Relaxed structures from a DFT study of Mg on Al's site next to interstitial H in AlN (P63mc)

They can include metastable forms and reference structures, such as a clean host or a free molecule. Learned potentials proposed many of the starting structures, and made any amorphous part.

A periodic cell (Al149HMgN150), relaxed in r2SCAN:
301
Lattice="15.5355 0 0 -7.7677 13.4541 0 0 0 14.9367" pbc="T T T"
Al 0 1.794 0.001
Al 3.106 1.793 0.003
Al 6.212 1.789 0.006
Al 9.321 1.789 0.005
Al 12.429 1.793 0.002
Al -1.553 4.485 -0.001
Al 1.552 4.485 0.003
Al 4.657 4.483 0.009
Al 7.765 4.479 0.018
Al 10.88 4.484 0.007
Al -3.107 7.174 -0.001
Al -0.003 7.176 -0.001
Al 3.101 7.177 0.006
Al 6.207 7.176 0.018
Al -4.662 9.868 -0.001
Al 1.55 9.866 0.001
Al 4.656 9.869 0.005
Al 7.769 9.872 0.007
Al -6.214 12.558 -0.001
Al -3.109 12.556 -0.001
Al -0.002 12.555 0.001
Al 3.105 12.557 0.003
Al 6.213 12.559 0.002
N 0 1.795 1.901
N 3.107 1.794 1.902
N 6.213 1.791 1.904
N 9.321 1.789 1.903
N 12.428 1.792 1.901
N -1.552 4.484 1.899
N 1.554 4.485 1.902
N 4.659 4.484 1.906
N 7.766 4.481 1.916
N 10.877 4.481 1.905
N -3.104 7.177 1.9
N 0 7.176 1.899
N 3.104 7.177 1.904
N 6.21 7.177 1.916
N 9.32 7.175 1.898
N -4.659 9.869 1.9
N -1.553 9.867 1.897
N 1.552 9.867 1.901
N 4.656 9.869 1.903
N 7.765 9.87 1.905
N -6.214 12.559 1.899
N -3.107 12.558 1.899
N -0.001 12.556 1.901
N 3.105 12.557 1.902
N 6.212 12.558 1.901
Al 1.553 0.897 2.491
Al 4.659 0.895 2.491
Al 7.768 0.894 2.492
Al 10.876 0.896 2.491
Al 13.982 0.898 2.49
Al -0.001 3.588 2.491
Al 3.105 3.587 2.493
Al 6.21 3.584 2.493
Al 9.325 3.583 2.489
Al 12.432 3.586 2.489
Al -1.553 6.278 2.487
Al 1.55 6.279 2.491
Al 4.655 6.278 2.493
Al 7.771 6.281 2.491
Al 10.876 6.279 2.482
Al -3.106 8.97 2.485
Al -0.002 8.97 2.489
Al 3.104 8.971 2.492
Al 6.211 8.976 2.489
Al 9.322 8.971 2.482
Al -4.661 11.662 2.487
Al -1.555 11.659 2.489
Al 1.552 11.66 2.49
Al 4.659 11.662 2.491
Al 7.768 11.664 2.489
N 1.554 0.899 4.39
N 4.659 0.897 4.39
N 7.768 0.895 4.391
N 10.876 0.896 4.39
N 13.983 0.898 4.389
N 0.001 3.588 4.39
N 3.107 3.588 4.394
N 6.21 3.584 4.392
N 9.325 3.581 4.385
N 12.433 3.586 4.386
N -1.55 6.277 4.385
N 1.552 6.278 4.39
N 4.655 6.277 4.392
N 7.772 6.281 4.403
N 10.879 6.278 4.384
N -3.105 8.971 4.382
N -0.001 8.97 4.389
N 3.105 8.971 4.391
N 6.21 8.976 4.385
N 9.322 8.974 4.384
N -4.661 11.665 4.385
N -1.554 11.66 4.389
N 1.553 11.66 4.39
N 4.66 11.662 4.39
N 7.768 11.666 4.386
Al 0 1.794 4.98
Al 3.106 1.793 4.98
Al 6.213 1.788 4.977
Al 9.323 1.79 4.979
Al 12.43 1.794 4.978
Al -1.553 4.485 4.979
Al 1.552 4.485 4.98
Al 4.659 4.484 4.98
Al 7.771 4.472 4.958
Al 10.879 4.482 4.97
Al -3.101 7.178 4.972
Al -0.002 7.176 4.978
Al 3.101 7.178 4.977
Al 6.205 7.185 4.958
Al 9.338 7.186 4.97
Al -4.656 9.871 4.972
Al -1.555 9.866 4.979
Al 1.551 9.867 4.98
Al 4.658 9.871 4.979
Al 7.767 9.872 4.97
Al -6.214 12.558 4.979
Al -3.108 12.556 4.978
Al -0.001 12.555 4.98
Al 3.106 12.557 4.979
Al 6.214 12.559 4.978
N 0.001 1.795 6.879
N 3.109 1.796 6.881
N 6.215 1.788 6.878
N 9.321 1.79 6.88
N 12.429 1.791 6.877
N -1.552 4.485 6.879
N 1.556 4.486 6.881
N 4.665 4.488 6.885
N 7.771 4.475 6.86
N 10.877 4.473 6.862
N -3.095 7.18 6.863
N 0.002 7.177 6.877
N 3.102 7.18 6.878
N 6.208 7.184 6.86
N 9.342 7.188 6.883
N -4.651 9.875 6.863
N -1.553 9.867 6.878
N 1.552 9.867 6.88
N 4.657 9.869 6.88
N 7.759 9.875 6.862
N -6.214 12.559 6.879
N -3.105 12.559 6.877
N -0.001 12.556 6.88
N 3.105 12.556 6.879
N 6.212 12.56 6.877
Al 7.787 6.29 7.328
Al 1.553 0.897 7.469
Al 4.659 0.893 7.468
Al 7.77 0.892 7.469
Al 10.878 0.895 7.467
Al 13.983 0.898 7.469
Al 0 3.588 7.469
Al 3.106 3.588 7.47
Al 6.216 3.573 7.455
Al 9.331 3.585 7.46
Al 12.431 3.584 7.469
Al -1.552 6.28 7.471
Al 1.549 6.28 7.468
Al 4.649 6.288 7.455
Al 10.904 6.265 7.472
Al -3.11 8.968 7.467
Al -0.003 8.97 7.469
Al 3.104 8.975 7.469
Al 6.216 8.98 7.46
Al 9.324 9.002 7.472
Al -4.659 11.661 7.471
Al -1.555 11.658 7.469
Al 1.552 11.66 7.469
Al 4.66 11.665 7.467
Al 7.766 11.665 7.469
H 6.702 5.664 8.965
N 7.551 6.154 9.275
N 10.964 6.206 9.326
N 9.303 9.084 9.326
N 1.555 0.902 9.369
N 4.66 0.898 9.369
N 7.769 0.896 9.371
N 10.879 0.89 9.368
N 13.984 0.899 9.368
N 0.005 3.587 9.369
N 3.108 3.589 9.371
N 6.216 3.581 9.371
N 9.339 3.571 9.368
N 12.446 3.563 9.368
N -1.535 6.277 9.369
N 1.554 6.278 9.369
N 4.655 6.284 9.371
N -3.113 8.966 9.366
N -0.001 8.97 9.369
N 3.106 8.972 9.371
N 6.208 8.993 9.368
N -4.653 11.677 9.369
N -1.554 11.66 9.369
N 1.552 11.66 9.37
N 4.657 11.668 9.368
N 7.755 11.688 9.368
Mg 9.313 7.171 9.928
Al 0 1.794 9.958
Al 3.106 1.792 9.959
Al 6.209 1.779 9.961
Al 9.333 1.776 9.962
Al 12.435 1.786 9.961
Al 7.8 4.373 10.02
Al -1.551 4.484 9.955
Al 1.551 4.485 9.959
Al 4.648 4.478 9.972
Al 10.906 4.477 9.958
Al -3.11 7.16 9.95
Al 0 7.177 9.96
Al 3.091 7.179 9.961
Al 6.133 7.26 10.02
Al -4.676 9.873 9.95
Al -1.563 9.862 9.957
Al 1.548 9.867 9.96
Al 4.65 9.886 9.962
Al 7.776 9.898 9.958
Al -6.214 12.56 9.955
Al -3.107 12.557 9.96
Al -0.002 12.552 9.96
Al 3.104 12.556 9.96
Al 6.21 12.567 9.961
N 0 1.794 11.859
N 3.108 1.795 11.86
N 6.213 1.794 11.86
N 9.321 1.792 11.862
N 12.428 1.79 11.862
N -1.553 4.483 11.858
N 1.555 4.485 11.86
N 4.662 4.486 11.867
N 7.77 4.476 11.882
N 10.877 4.476 11.864
N -3.112 7.171 11.858
N 0 7.176 11.86
N 3.106 7.175 11.86
N 6.207 7.182 11.882
N -4.667 9.865 11.858
N -1.557 9.865 11.858
N 1.551 9.866 11.859
N 4.658 9.868 11.862
N 7.761 9.873 11.864
N -6.215 12.559 11.858
N -3.108 12.558 11.86
N -0.002 12.556 11.859
N 3.104 12.556 11.86
N 6.21 12.56 11.862
N 9.298 7.162 11.963
Al 1.553 0.896 12.448
Al -0.001 3.588 12.448
Al 12.431 3.586 12.45
Al -1.56 6.279 12.445
Al -3.116 8.965 12.441
Al -0.005 8.969 12.447
Al -4.664 11.655 12.445
Al -1.557 11.657 12.447
Al 1.551 11.659 12.449
Al 7.767 11.664 12.45
Al 4.658 0.894 12.451
Al 7.767 0.894 12.451
Al 10.877 0.895 12.452
Al 13.983 0.898 12.451
Al 3.103 3.586 12.453
Al 6.208 3.581 12.466
Al 9.335 3.582 12.468
Al 1.549 6.279 12.451
Al 4.651 6.277 12.466
Al 7.769 6.28 12.488
Al 10.861 6.28 12.453
Al 3.104 8.971 12.451
Al 6.216 8.985 12.468
Al 9.315 8.957 12.453
Al 4.659 11.664 12.452
N 1.554 0.899 14.348
N 4.66 0.897 14.35
N 0.001 3.588 14.348
N -1.552 6.278 14.347
N 1.553 6.278 14.35
N -3.109 8.969 14.346
N -0.001 8.969 14.347
N -4.661 11.663 14.347
N -1.554 11.66 14.347
N 1.552 11.66 14.349
N 7.766 0.896 14.35
N 10.874 0.896 14.35
N 13.982 0.898 14.35
N 3.106 3.588 14.351
N 6.211 3.584 14.359
N 9.32 3.585 14.362
N 12.43 3.584 14.35
N 4.655 6.278 14.359
N 7.749 6.268 14.381
N 10.882 6.271 14.362
N 3.105 8.969 14.35
N 6.211 8.971 14.362
N 9.318 8.98 14.362
N 4.659 11.661 14.35
N 7.765 11.664 14.35
Al 9.321 7.176 14.923
Al -1.557 9.865 14.934

A periodic cell (Al149HMgN150, charge -2), relaxed in r2SCAN:
301
Lattice="15.5355 0 0 -7.7677 13.4541 0 0 0 14.9367" pbc="T T T"
Al 0 1.793 0.003
Al 3.108 1.798 0.004
Al 6.223 1.767 0
Al 9.306 1.772 0.004
Al 12.427 1.797 0.004
Al -1.557 4.484 0.004
Al 1.555 4.483 0.003
Al 4.659 4.485 0.001
Al 7.766 4.48 0.003
Al 10.872 4.486 0.001
Al -3.096 7.199 0.004
Al 3.089 7.199 0.003
Al 6.208 7.179 0.002
Al 9.324 7.179 0.003
Al -4.634 9.871 0
Al 1.418 9.944 0.041
Al 4.631 9.87 0.003
Al 7.766 9.867 0.001
Al -6.218 12.554 0.004
Al 6.216 12.556 0.003
Al -1.435 9.922 0.051
Al 0.011 12.426 0.051
H -0.005 10.766 0.618
N -0.003 1.795 1.903
N 3.092 1.817 1.903
N 6.21 1.805 1.904
N 9.34 1.829 1.904
N 12.432 1.796 1.904
N -1.554 4.479 1.904
N 1.553 4.482 1.904
N 4.66 4.488 1.902
N 7.765 4.49 1.904
N 10.874 4.485 1.901
N -3.129 7.141 1.904
N 0.014 7.148 1.899
N 3.113 7.168 1.907
N 6.214 7.175 1.904
N 9.315 7.174 1.904
N -1.583 9.703 1.915
N -4.673 9.864 1.904
N 4.67 9.864 1.907
N 7.764 9.865 1.902
N -6.242 12.558 1.903
N -3.221 12.622 1.855
N 3.138 12.558 1.9
N 6.216 12.558 1.904
N 0.126 12.663 1.915
N 1.586 9.847 1.965
Al 1.555 0.896 2.485
Al 4.649 0.893 2.479
Al 7.785 0.92 2.493
Al 10.87 0.895 2.483
Al 13.981 0.896 2.489
Al 0 3.588 2.489
Al 3.105 3.593 2.492
Al 6.211 3.586 2.488
Al 9.324 3.597 2.491
Al 12.426 3.589 2.489
Al -1.554 6.283 2.483
Al 1.557 6.276 2.49
Al 4.661 6.277 2.489
Al 7.765 6.28 2.491
Al 10.868 6.271 2.491
Al -3.118 8.942 2.493
Al -0.008 8.959 2.497
Al 3.117 8.963 2.499
Al 6.215 8.969 2.489
Al 9.321 8.972 2.488
Al -4.664 11.671 2.48
Mg -1.54 11.652 2.471
Al 1.558 11.672 2.497
Al 4.664 11.658 2.49
Al 7.762 11.658 2.492
N 1.551 0.898 4.39
N 4.656 0.903 4.393
N 7.77 0.918 4.407
N 10.876 0.9 4.391
N 13.982 0.897 4.391
N -0.001 3.587 4.391
N 3.107 3.591 4.394
N 6.212 3.593 4.392
N 9.321 3.596 4.395
N 12.426 3.589 4.392
N -1.556 6.275 4.391
N 1.557 6.274 4.395
N 4.664 6.277 4.393
N 7.765 6.279 4.394
N 10.868 6.274 4.395
N -3.124 8.956 4.406
N 0.003 8.956 4.41
N 3.122 8.96 4.406
N 6.217 8.967 4.393
N 9.315 8.967 4.392
N -4.669 11.66 4.393
N 1.566 11.663 4.41
N 4.666 11.659 4.395
N 7.764 11.658 4.394
N -1.556 11.661 4.53
Al 0 1.793 4.977
Al 3.108 1.793 4.975
Al 6.212 1.793 4.975
Al 9.32 1.798 4.979
Al 12.427 1.794 4.975
Al -1.555 4.485 4.975
Al 1.553 4.484 4.979
Al 4.661 4.485 4.98
Al 7.766 4.485 4.98
Al 10.873 4.485 4.982
Al -3.111 7.173 4.979
Al 0 7.173 4.979
Al 3.109 7.173 4.981
Al 6.213 7.176 4.981
Al 9.32 7.176 4.98
Al -4.661 9.868 4.975
Al -1.558 9.869 4.975
Al 1.554 9.865 4.966
Al 4.664 9.865 4.981
Al 7.768 9.865 4.98
Al -6.213 12.556 4.975
Al -3.102 12.554 4.982
Al -0.005 12.559 4.975
Al 3.108 12.558 4.979
Al 6.214 12.557 4.979
N -0.002 1.795 6.878
N 3.101 1.799 6.878
N 6.211 1.799 6.88
N 9.326 1.802 6.88
N 12.43 1.796 6.877
N -1.555 4.481 6.877
N 1.552 4.482 6.879
N 4.66 4.486 6.882
N 7.766 4.487 6.883
N 10.874 4.485 6.883
N -3.112 7.166 6.88
N 0.001 7.164 6.881
N 3.109 7.171 6.881
N 6.213 7.176 6.883
N 9.318 7.175 6.883
N -1.557 9.845 6.89
N -4.668 9.866 6.88
N 1.557 9.864 6.876
N 4.665 9.866 6.881
N 7.765 9.865 6.882
N -6.222 12.559 6.878
N -3.129 12.569 6.894
N 0.016 12.57 6.89
N 3.117 12.562 6.881
N 6.216 12.559 6.879
Al -1.555 11.66 7.421
Al 1.552 0.897 7.465
Al 4.657 0.901 7.466
Al 7.769 0.901 7.462
Al 10.875 0.9 7.464
Al 13.981 0.898 7.467
Al -0.002 3.587 7.467
Al 3.106 3.588 7.468
Al 6.213 3.587 7.47
Al 9.321 3.589 7.472
Al 12.427 3.588 7.469
Al -1.557 6.276 7.464
Al 1.555 6.276 7.466
Al 4.659 6.278 7.473
Al 7.766 6.279 7.472
Al 10.873 6.278 7.472
Al -3.11 8.966 7.463
Al -0.001 8.966 7.457
Al 3.107 8.969 7.461
Al 6.213 8.97 7.473
Al 9.321 8.97 7.47
Al -4.667 11.661 7.466
Al 1.556 11.662 7.457
Al 4.663 11.66 7.466
Al 7.766 11.66 7.468
N -1.558 11.662 9.336
N 1.551 0.898 9.365
N 4.658 0.907 9.362
N 7.767 0.905 9.36
N 10.875 0.904 9.361
N 13.981 0.898 9.367
N -0.002 3.588 9.367
N 3.106 3.59 9.367
N 6.213 3.591 9.37
N 9.32 3.59 9.372
N 12.427 3.588 9.368
N -1.56 6.274 9.361
N 1.558 6.275 9.362
N 4.66 6.279 9.373
N 7.766 6.279 9.372
N 10.872 6.278 9.372
N -3.115 8.965 9.36
N 0.001 8.963 9.355
N 3.111 8.967 9.358
N 6.213 8.969 9.373
N 9.317 8.968 9.37
N -4.671 11.657 9.362
N 1.559 11.661 9.355
N 4.666 11.657 9.362
N 7.765 11.659 9.367
Al -0.002 7.171 9.942
Al -1.555 9.871 9.935
Al 1.553 9.866 9.943
Al -3.109 12.558 9.933
Al -0.006 12.556 9.935
Al 3.11 12.56 9.942
Al -0.001 1.794 9.959
Al 3.106 1.795 9.957
Al 6.216 1.793 9.959
Al 9.317 1.791 9.961
Al 12.426 1.794 9.959
Al -1.556 4.486 9.959
Al 1.553 4.486 9.959
Al 4.66 4.485 9.963
Al 7.766 4.484 9.963
Al 10.873 4.485 9.963
Al -3.107 7.179 9.961
Al 3.104 7.181 9.963
Al 6.212 7.176 9.965
Al 9.32 7.176 9.963
Al -4.659 9.865 9.959
Al 4.654 9.866 9.963
Al 7.766 9.866 9.963
Al -6.216 12.557 9.957
Al 6.213 12.556 9.959
N -0.002 7.154 11.825
N -1.554 9.87 11.824
N 1.552 9.867 11.826
N -3.125 12.567 11.82
N -0.004 12.555 11.824
N 3.124 12.569 11.825
N -0.002 1.794 11.857
N 3.1 1.798 11.852
N 6.216 1.794 11.853
N 9.319 1.791 11.857
N 12.429 1.797 11.857
N -1.556 4.482 11.857
N 1.552 4.482 11.855
N 4.66 4.487 11.861
N 7.766 4.485 11.861
N 10.873 4.485 11.861
N -3.106 7.178 11.857
N 3.103 7.182 11.862
N 6.212 7.176 11.863
N 9.319 7.176 11.861
N -4.66 9.864 11.853
N 4.652 9.866 11.862
N 7.765 9.865 11.861
N -6.222 12.56 11.852
N 6.215 12.558 11.855
Al 1.554 0.896 12.449
Al 4.659 0.895 12.44
Al 10.873 0.894 12.449
Al 13.98 0.897 12.45
Al -0.001 3.589 12.45
Al -1.553 6.281 12.449
Al 1.548 6.28 12.448
Al -0.003 8.957 12.415
Al -4.661 11.662 12.44
Al -1.569 11.669 12.431
Al 1.563 11.668 12.415
Al 4.656 11.663 12.448
Al 7.765 0.875 12.466
Al 3.105 3.587 12.45
Al 6.214 3.581 12.455
Al 9.318 3.582 12.454
Al 12.427 3.588 12.452
Al 4.653 6.283 12.455
Al 7.766 6.279 12.454
Al 10.878 6.283 12.454
Al -3.09 8.982 12.466
Al 3.082 8.983 12.476
Al 6.206 8.973 12.455
Al 9.326 8.973 12.455
Al 7.767 11.661 12.45
N 1.55 0.899 14.349
N 4.647 0.921 14.328
N 7.767 0.867 14.35
N 10.885 0.91 14.347
N 13.983 0.899 14.349
N -0.001 3.585 14.349
N 3.105 3.591 14.346
N 9.319 3.585 14.349
N 12.427 3.588 14.349
N -1.56 6.263 14.347
N 1.558 6.262 14.344
N 10.876 6.281 14.349
N 0.005 8.877 14.262
N -3.082 8.984 14.35
N -4.689 11.659 14.328
N -1.635 11.707 14.285
N 1.635 11.701 14.262
N 4.677 11.664 14.344
N 7.763 11.66 14.346
N 6.214 3.585 14.351
N 4.653 6.285 14.352
N 7.765 6.28 14.352
N 3.068 8.992 14.369
N 6.205 8.972 14.352
N 9.323 8.971 14.351
Al 0 7.162 14.929
Al -3.138 12.574 14.933
Al 3.119 12.563 14.929
